| Formula | Symmetry | Case | Functional | Remark | Result |
|---|---|---|---|---|---|
| KGaH2 | Cmcm | (001) facet, 13.5 Å film | r2SCAN | - | γ_surf 0.62 J/m^2 |
| AuI | Fddd | Ni substituting for Au, 1 in 16 | HSE12s | - | calculated widest gap in the density of states around EF 2.315 eV; calculated energy separation between the highest filled and lowest empty states 2.315 eV; net spin magnetic moment per cell 1 Bohr magnetons; largest atomic spin magnetic moment 1.009 Bohr magnetons |
| InGaAs2 | C222 | neutral In-on-As antisite (site 2 of 2), 24-atom cell | HSE06 | - | calculated energy separation between the highest filled and lowest empty states 0.000 eV; net spin magnetic moment per cell 0.000 Bohr magnetons; largest atomic spin magnetic moment 0.000 Bohr magnetons |
| AmOCl | P4/nmm | (100) facet, 3.9 Å film | PBEsol | doubtful | DOS near EF (about ±0.2 eV) 1.096 states/eV per atom; spin polarisation near the Fermi level 100 % |
| W3AgRh8 | P1 | far pair | r2SCAN | - | energy of the pair relative to the two isolated defects 0.017 eV |
| RbScS2 | R-3m | (11-20) facet, 7.6 Å film | HISS | doubtful: it includes the strain energy of another functional's geometry | γ_surf 0.52 J/m^2 |
| V4AuCuC2 | P-6m2 | - | PET-OMAD-S (machine-learned potential) | - | atomic volume 11.6 A^3/atom |
| Ca6AuAg | I4/mmm | (100) surface, 10.4 Å film | optB88-vdW | doubtful: it includes the strain energy of another functional's geometry | γ_surf 0.60 J/m^2 |
| Co2NiAl | P4/mmm | Cd substituting for Al, 1 in 8 | PBEsol | - | substitution energy 2.40 eV |
| Na3LaCl6 | R-3 | (11-20) facet, 3.5 Å film | HISS | - | ionization energy 8.57 eV |
| Ta5NbW6 | Immm | neutral W vacancy (V_W) (next to 1 Nb and 7 Ta), 24-atom cell, from the pure elements | PBEsol | - | defect formation energy 3.41 eV |
| Sc7CoCl12 | R-3 | neutral Cl interstitial (Cl_i), 40-atom cell | LC-ωPBE | doubtful | calculated widest gap in the density of states around EF 5.408 eV; calculated energy separation between the highest filled and lowest empty states 5.408 eV |